We ran PBEsol (partly with r2SCAN force constants) + T-matrix on Fe replacing Ga in rhombohedral ZnInGaO4 (space group #160) (ordered model, charge +1, 4 unpaired electrons) (remark: not checked against measurements; the defect's scattering is probably a little low; a charged defect's resonance can depend on the cell's size; leaves out scattering by the defect's spin or reorientation; the change in the bonds probably reaches beyond the atoms calculated; the real, disordered material conducts heat much less well) and found that its lowest resonance frequency of phonon scattering from scattering phase shifts, sharp and broad resonances alike is 4.9 THz.